Simulation summary

1. CaTl₂Br₄ (calcium thallium bromide) (C2/m): DD-PBE0 theoretical minimum vertical band gap 5.030 eV
2. BVO4 (I41/amd): HLE17 hole effective mass (harmonic mean over directions) 2.251 m0
3. YAuS2 (P2/m): r2SCAN (remark: doubtful) mean electronic dielectric constant ε∞ 8.046, polarization-averaged long-wavelength refractive index 2.837
4. Mg₄SiGeO₈ (F4̄3m): r2SCAN theoretical band-gap energy 4.76 eV